Simulation summary

Calculations on the SiFI + H⁺ + 2e⁻ channel in the electron ionization of gas-phase SiHFI with PBE0-D3(BJ)//ωB97X-D3(BJ) (remark: not checked against measurements) yield a 0 K thermochemical threshold energy of 15.65 eV.

Calculations on a C atom (bonded to 3 H and C; one of 3 alike) of intact adsorbed GaEt3 on amorphous Al2O3 with 7.2 OH per nm² (coverage 0.90 per nm²) with r²SCAN ΔSCF on r²SCAN+rVV10 geometries (remark: not checked against measurements; one small patch, and a learned potential made the glass; the surface is metastable, as it has a lower form) yield a ΔEB(C 1s) relative to C bound to 3 H and C in the free Ga(C2H5)3 molecule of -1.09 eV, an initial-state part of the C 1s shift (relative to C bonded to 3 H and C in gaseous GaEt3) of -0.18 eV and a final-state (screening) part of the C 1s shift (relative to C bonded to 3 H and C in gaseous GaEt3) of -0.91 eV.

Calculations on the third intermediate in the aqueous cleavage of the Si-N bond of SiF3-N(SiH3)2 (a cluster model of silicon nitride) by HF with HCl (3 further explicit waters, etchant at 1 mol/L, its parts already together, associative path; at this point: adduct) with ωB97M-V/SMD//B3LYP-D4 yield a Wiberg index of the scissile Si–N bond to the leaving group of 0.42, a partial charge on the central Si from IAO population analysis of 1.97 e, an IAO atomic charge on the departing N atom of -1.10 e and a Si-O Wiberg bond order (new bond) of 0.41.

Calculations on wurtzite AlN with 8.33% Mg and 8.33% Sn on the cation sublattice (0 GPa, Al40Mg4Sn4N48 quasirandom supercell, single configuration) with r²SCAN yield a clamped static relative permittivity perpendicular to the c axis of 8.23 and an ε33^S (static) of 9.95.

With r²SCAN, we obtain for C bound to the Si vacancy in orthorhombic IrSi (iridium silicide) (Pnma, orthorhombic) (nearest neighbors of C: 4 Ir) (remark: not checked against measurements) a binding energy Eb between the vacancy and the C interstitial (zero-point vibrations omitted, positive if binding is favourable) of 1.86 eV and a binding energy Eb between the vacancy and the C interstitial (zero-point vibrations included, positive if binding is favourable) of 1.88 eV.

With rev-vdW-DF2, we obtain for the band of the antisymmetric C-H stretch of CH3 bonded to N (2 modes per cell) at the reacting site after the step N-H* + SiMe3(NMe2) → N-SiMe2(NMe2)* + CH4 on (0001) surface of β-Si3N4 bearing 6.0 NH2 and 6.0 NH per square nanometer (A_cell = 1.5 nm²) (remark: not checked against measurements; the product may have lower forms) a per-cell infrared absorption intensity for light polarized normal to the surface of 4.5 km/mol.

Calculations on phosphorus-substituted AlN in the wurtzite structure at an anion-site concentration of 2.08% (Al48PN47 supercell, zero stress) with r²SCAN+rVV10 (remark: not checked against measurements) yield a unit-cell edge length a of 3.119 Å and a unit-cell edge c of 4.999 Å.

Calculations on TaN (P-6m2) (WC-type structure, in shear on (0001) along [2-1-10], other stresses relaxed) with RPBE (remark: the same calculation in r2SCAN missed its lab check; in r2SCAN an instability sets in before the peak) yield a theoretical shear strength at the first true-stress peak of 34.7 GPa.

With r²SCAN+rVV10, we obtain for O(i) in h-BN (P63/mmc, hexagonal) a closest oxygen–boron distance, charge state -2 of 1.57 Å.

Calculations on the reaction HfCp2Me2 → HfC11H13* + CH3* (HfCp2Me2 = bis(cyclopentadienyl)dimethylhafnium) on clean (111) surface of copper (slab cell with a surface area of 0.88 nm²) with RPBE//r²SCAN+rVV10 (remark: r2SCAN+rVV10 missed its lab check on barriers; from a constrained structure, not a true saddle) yield an activation barrier from the adsorbed state of 1.59 eV and a TS energy relative to separated reactants of 2.03 eV.

Calculations on SiHCl* dissociation to SiCl* + H* at the (0001) surface of ruthenium with r²SCAN+rVV10//rev-vdW-DF2 (remark: not checked against measurements) yield a reaction energy relative to isolated adsorbed species, without coadsorbate interactions of -0.35 eV.

With r²SCAN, we obtain for crystalline InGaZnO4 (R3m) at a substitutional Se doping level of 3.1×10²¹/cm³ (O-site fraction 6.25%) (crystal with Ga and Zn in separate layers, periodic array of neutral dopants, site beside 1 Ga and 3 Zn, at the undoped r2SCAN lattice, site symmetry 3m, no spin-orbit coupling) (remark: not checked against measurements; another form is close in energy, and other methods may prefer it; the valence band edge is ill-defined) a calculated mean energy of the Se p level in the gap (above the valence band edge) of 0.22 eV, a calculated bottom of the Se p level in the gap (above the valence band edge) of -0.30 eV, a calculated top of the Se p level in the gap (above the valence band edge) of 0.69 eV, an in-gap Se p-level filling of 100 % and a share on Se of the Se p level in the gap of 31 %.

Calculations on monoclinic (P21/c) ZrO2 with Ca on 6.25% of the cation sites and compensating vacancies on 3.12% of the O sites (stress-free, one quasi-random Zr30Ca2O62 cell) with r²SCAN+rVV10 (remark: not checked against measurements; the polar phase is strongly distorted) yield an energy difference from the polar Pca2_1 phase, E − E(Pca2_1) of -18.5 meV per formula unit.

Calculations on Pca2₁ Hf0.5Zr0.5O2 with 6.25% Sc on cation sites, compensated by vacancies on 1.56% of O sites ((111) film, biaxial strain ε = 0%, one quasi-random cation arrangement in a Hf15Zr15Sc2O63 cell) with r²SCAN+rVV10 yield an effective number of nearest neighbors of O of 3.4 and an average bond length lav of O of 2.135 Å.

With RPBE//r²SCAN+rVV10, we obtain for the reaction H(g) → H(surface) on nickel (110) surface, bare before adsorption, with 2.9 × 10¹⁴ H atoms/cm² adsorbed (A = 0.68 nm² per surface cell) (remark: r2SCAN+rVV10 missed its lab check; its electronic state is in doubt) a mean ΔE_rxn from zero up to this coverage of -2.49 eV.

With r²SCAN ΔSCF, we obtain for In on Si's site next to interstitial C in diamond cubic Si (Fd-3m) (charge -1, atom: Si with 1 C at 1.78 Å, 3 Si at 2.32 to 2.46 Å and 1 In at 2.71 Å, 1.8 Å from the defect) (remark: such values missed their lab check; one k-point can split like atoms by about 0.3 eV; the frozen core may make Si's shifts 10 to 20% too large) a ΔEB(Si 2p) relative to the perfect crystal of -0.23 eV, an initial-state term of ΔEB(Si 2p) (defective minus perfect crystal) of -0.25 eV and a final-state contribution to the Si 2p core-level shift relative to the perfect crystal of 0.02 eV.

Calculations on gaseous IrHF (name: fluorohydridoiridium) with ωB97M-V//ωB97X-D3(BJ) (remark: a ground state's spin is unsure) yield an iridium 5d content of the orbital vacated by vertical electron removal of 88 %, a fluorine 2p content of the orbital vacated by vertical electron removal of 11 % and an RMS radius of the vertically ionized orbital of 1.1 Å.

With r²SCAN, we obtain for an isolated [111] wire in vacuum, 1.31 nm in diameter, of cubic Ag (Fm-3m, cubic) (55 atoms per period) (remark: not checked against measurements) an excess energy with respect to bulk at 0 K of 0.370 eV/atom and an excess energy normalized by the nominal surface area at 0 K of 1.12 J m-2.

Calculations on an In atom (neighbours O at 2.06, 2.06, 2.07 and 2.07 Å; nearest metal Ga at 3.18 Å; 4.78 Å from the defect) at an O vacancy (charge +1; the missing O was bonded to 1 In, 1 Ga and 1 Zn; nearest metals Ga at 1.9 Å, Zn at 2.3 Å, In at 2.6 Å, Zn at 3.0 Å and In at 3.5 Å) in amorphous In-Ga-Zn-O (In:Ga:Zn = 4:2:3) with HSE06 on r²SCAN geometries (remark: not checked against measurements; a learned potential made the glass; it may ionize in a larger cell; this method's Ga and In couplings were 30 to 70% too small in two measured radicals; the isotropic part lacks core polarization; this form is never the stable one in HSE06) yield an a_iso(¹¹⁵In) of 130 MHz, a smallest-magnitude principal value of the ¹¹⁵In hyperfine tensor of 128 MHz, a principal value of A(¹¹⁵In) with the second-largest magnitude of 128 MHz and a principal value of A(¹¹⁵In) with the largest magnitude of 133 MHz.

Calculations on the first transition state in the aqueous cleavage of the Ga-N bond of Ga(OH)2(H2O)-NHGa(OH)2(H2O) (a cluster model of GaN) by oxalic acid (3 further explicit waters, etchant at 1 mol/L, a path on which the metal first binds the new group; at this point: Ga-O forms) with B3LYP-D4/C-PCM (remark: the vibrations don't confirm a saddle) yield a r(Ga–N_leaving) of 1.941 Å, an imaginary frequency (absolute value) of 29 cm-1, a length of the partially formed Ga-O bond of 2.973 Å and an attack angle relative to the bond to the leaving group of 66 deg.

With TASK on r²SCAN geometries, we obtain for heavily boron-doped 3C-SiC (F-43m) with 0.926% carbon-site substitution (4.5×10²⁰ cm⁻³) (without spin-orbit coupling, periodic arrangement of neutral dopant atoms, undoped bulk r2SCAN cell dimensions) (remark: not checked against measurements; its carriers are neither clearly free nor bound) a doping-induced conduction band edge shift (aligned at the host cores) of 0.021 eV, an unfolded spectral weight of the conduction band minimum of 100 %, a projection of the CBM state onto B of 0.3 % and a minority-spin CBM minus majority-spin CBM of 0.001 eV.

Calculations on the reaction O-H* + GeCl4 → O-GeCl3* + HCl (first ligand exchange) on α-cristobalite SiO2(101) with a single-silanol surface concentration of 4.9 × 10¹⁴ cm⁻² (lateral cell size 1.63 nm²) with RPBE//r²SCAN+rVV10 (remark: not checked against measurements) yield a binding energy of the reactant to the surface (negative if bound) of 0.27 eV, a net energy change from isolated reactants to isolated products of 0.43 eV, an energy change on going from infinitely separated reactants to surface-bound products, before any desorb of 0.43 eV and a desorption energy of the gas-phase product of 0.00 eV.

Calculations on the gas-phase reaction SiH2(NEt2)2 → SiH(NEt2) + HNEt2 with transition-state theory on r²SCAN-D4//PBE0-D3(BJ) (remark: not checked against measurements) yield a log10 of the high-pressure-limit unimolecular rate constant k∞ in s⁻¹ at 200 °C of -16.2, a log10 of the high-pressure-limit unimolecular rate constant k∞ in s⁻¹ at 300 °C of -11.1 and a log10 of the high-pressure-limit unimolecular rate constant k∞ in s⁻¹ at 400 °C of -7.5.

With PBE0-D3(BJ)/SMD//B3LYP-D4 with no outer waters, we obtain for the aqueous conversion of [Ge(C2O4)(OH)2(H2O)2] (octahedral, singlet, ligand bound by 2 carboxyl O) to [Ge(C2O4)(OH)2(H2O)] (trigonal bipyramidal, singlet, ligand bound by 2 carboxyl O) (balanced by liquid water; ligand, in any protonation state: oxalate) (remark: not checked against measurements) a standard Gibbs free energy change at 25 °C of -16.0 kJ/mol.